With HSE06, we obtain for the point defect Lu_Y (14-fold site) in hexagonal In2PdY6 (space group P-62m, no. 189) (sublattice concentration 1/18) a D(E) averaged from about 0.4 eV below to about 0.4 eV above EF of 1.013 states/eV per atom.
With HISS, we obtain for rhombohedral TiBaH4 (space group R-3m, no. 166) (remark: doubtful: the cell's symmetry or starting geometry may have kept it from a lower structure) a D(E) averaged from about 0.4 eV below to about 0.4 eV above EF of 0.287 states/eV per atom.
Calculations on cubic Pt2ScY (space group Fm-3m, no. 225) with WC yield a D(E) averaged from about 0.4 eV below to about 0.4 eV above EF of 0.616 states/eV per atom.
With PBEsol, we obtain for a neutral Al vacancy in TiCoNi2Al4 (space group P4/mmm) (32-atom cell) a D(E) averaged from about 0.4 eV below to about 0.4 eV above EF of 0.590 states/eV per atom.
With PBEsol, we obtain for the point defect Sc_Y (8-fold site) in hexagonal Y5Ge3O (space group P6_3/mcm, no. 193) (sublattice concentration 1/20) a D(E) averaged from about 0.4 eV below to about 0.4 eV above EF of 0.418 states/eV per atom.
With LDA, we obtain for the point defect Pt_Ni (site 3 of 4) in rhombohedral FeNi (space group R3m, no. 160) (25% Pt-doped) a D(E) averaged from about 0.4 eV below to about 0.4 eV above EF of 1.253 states/eV per atom, a near-EF spin polarization of -39.41 %, a net μ_spin per cell of 12.43 Bohr magnetons and a maximum spin magnetic moment on a single atom of 2.617 Bohr magnetons.
Calculations on the neutral point defect Vac_Mg (site 3 of 3) in orthorhombic InMg5 (space group Cmmm, no. 65) (36-site supercell) with SCAN yield a D(E) averaged from about 0.4 eV below to about 0.4 eV above EF of 0.433 states/eV per atom.
Calculations on the neutral point defect N_i in orthorhombic Al6CuRu5 (space group Immm, no. 71) (24-site supercell) with AM05 yield a D(E) averaged from about 0.4 eV below to about 0.4 eV above EF of 0.406 states/eV per atom.
Calculations on LaRuRhAs2 (space group I-4m2) with PBEsol yield a D(E) averaged from about 0.4 eV below to about 0.4 eV above EF of 0.597 states/eV per atom.
Calculations on the neutral point defect Ni_Ir in monoclinic NiIrCa (space group C2/m, no. 12) (36-site supercell) with r2SCAN+rVV10 yield a D(E) averaged from about 0.4 eV below to about 0.4 eV above EF of 0.703 states/eV per atom.
With OFR2, we obtain for the neutral point defect Pd_Mg in trigonal Ga2PdY3Mg3 (space group P31m, no. 157) (27-site supercell) a D(E) averaged from about 0.4 eV below to about 0.4 eV above EF of 0.774 states/eV per atom.
Calculations on orthorhombic Ga9Cu2Sc3 (space group Immm, no. 71) with HSE06 yield a D(E) averaged from about 0.4 eV below to about 0.4 eV above EF of 0.282 states/eV per atom.
Calculations on tetragonal CuAgSrGe2 (space group I-4m2, no. 119) with optB88-vdW yield a D(E) averaged from about 0.4 eV below to about 0.4 eV above EF of 0.330 states/eV per atom.
With HISS, we obtain for Zr substituting for V in Ta2VMoC2 (space group P3m1) (1 in 4) (remark: doubtful: the average over energy may be far from the value at the Fermi level itself, and can even change the other way) a D(E) averaged from about 0.4 eV below to about 0.4 eV above EF of 0.289 states/eV per atom.
Calculations on Bi substituting for Sn (site 3 of 3) in ScFe6Sn6 (space group P6/mmm) (1 in 18) with SCAN+rVV10 yield a D(E) averaged from about 0.4 eV below to about 0.4 eV above EF of 0.486 states/eV per atom, a near-EF spin polarization of -21.03 %, a net μ_spin per cell of 41.79 Bohr magnetons and a maximum spin magnetic moment on a single atom of 2.535 Bohr magnetons.
Calculations on the point defect Hf_Ta in cubic IrRuTaSc (space group F-43m, no. 216) (sublattice concentration 1/8) with HSE06 yield a D(E) averaged from about 0.4 eV below to about 0.4 eV above EF of 0.622 states/eV per atom.
Calculations on the point defect Ni_Zn (next to 4 Ge and 8 Pt) in tetragonal Zn2Pt4MgGe (space group P4/mmm, no. 123) (25% Ni-doped) with r2SCAN yield a D(E) averaged from about 0.4 eV below to about 0.4 eV above EF of 0.325 states/eV per atom, a near-EF spin polarization of -22.22 %, a net μ_spin per cell of 0.778 Bohr magnetons and a maximum spin magnetic moment on a single atom of 0.647 Bohr magnetons.
Calculations on the neutral point defect Xe_i in tetragonal La8Si5As (space group I-4, no. 82) (28-site supercell) with TASK yield a D(E) averaged from about 0.4 eV below to about 0.4 eV above EF of 0.605 states/eV per atom.
With PBEsol, we obtain for Ba2Mg3Al (space group R-3m) a D(E) averaged from about 0.4 eV below to about 0.4 eV above EF of 0.806 states/eV per atom.
With r2SCAN+SOC, we obtain for Li substituting for Zn in Pt2PdZn4 (space group I4/mmm) (1 in 16) a D(E) averaged from about 0.4 eV below to about 0.4 eV above EF of 0.271 states/eV per atom.
Calculations on the point defect Nb_Ti in tetragonal AlPtRuTi (space group P4mm, no. 99) (sublattice concentration 1/8) with PBEsol yield a D(E) averaged from about 0.4 eV below to about 0.4 eV above EF of 0.652 states/eV per atom.
Calculations on the neutral point defect N_i in rhombohedral Al6Ga2Ag3 (space group R-3m, no. 166) (44-site supercell) with r2SCAN+SOC yield a D(E) averaged from about 0.4 eV below to about 0.4 eV above EF of 0.289 states/eV per atom.
Calculations on the point defect Be_Si in trigonal AlCo2Si2 (space group P-3m1, no. 164) (8.33% Be-doped) with r2SCAN yield a D(E) averaged from about 0.4 eV below to about 0.4 eV above EF of 0.415 states/eV per atom.
Calculations on Mn5Si3-type Y5Si3 with LDA yield a D(E) averaged from about 0.4 eV below to about 0.4 eV above EF of 0.699 states/eV per atom.
Calculations on orthorhombic PbInPd (space group Ima2, no. 46) with HSE06 yield a D(E) averaged from about 0.4 eV below to about 0.4 eV above EF of 0.322 states/eV per atom, a Hill shear modulus of 30.97 GPa, a Young's modulus (Voigt–Reuss–Hill average) of 82.07 GPa, a maximum phonon frequency at Γ (simulation cell) of 173.8 cm⁻¹, an enthalpy of mixing ΔH_mix from the I4/mcm end members PdIn2 and PdPb2 of 0.059 meV/atom and a polycrystalline Poisson's ratio ν (Hill average) of 0.325.
Calculations on monoclinic Ga2Sr3GeSi (space group C2, no. 5) with r2SCAN+D3(BJ) yield a D(E) averaged from about 0.4 eV below to about 0.4 eV above EF of 0.269 states/eV per atom.
With HSE12s, we obtain for P substituting for C in Cr2C (space group R-3m) (25% P) a D(E) averaged from about 0.4 eV below to about 0.4 eV above EF of 0.421 states/eV per atom.
With r2SCAN+D3(BJ)-ATM, we obtain for tetragonal Pd2Ti (space group I4/mmm, no. 139) a D(E) averaged from about 0.4 eV below to about 0.4 eV above EF of 0.589 states/eV per atom.
With TASK, we obtain for Pt3In (space group P63/mmc) a D(E) averaged from about 0.4 eV below to about 0.4 eV above EF of 0.645 states/eV per atom.
With r2SCAN, we obtain for the neutral point defect Vac_W (site 1 of 2) in trigonal WTiN2 (space group P3m1, no. 156) (32-site supercell) a D(E) averaged from about 0.4 eV below to about 0.4 eV above EF of 0.482 states/eV per atom.
With MVS, we obtain for monoclinic Y4SiSeS2 (space group P2/m, no. 10) a D(E) averaged from about 0.4 eV below to about 0.4 eV above EF of 0.311 states/eV per atom.
With r2SCAN, we obtain for the point defect Ba_Ca (4-fold site) in orthorhombic Ga3Ca5 (space group Fmmm, no. 69) (sublattice concentration 1/20) a D(E) averaged from about 0.4 eV below to about 0.4 eV above EF of 0.714 states/eV per atom.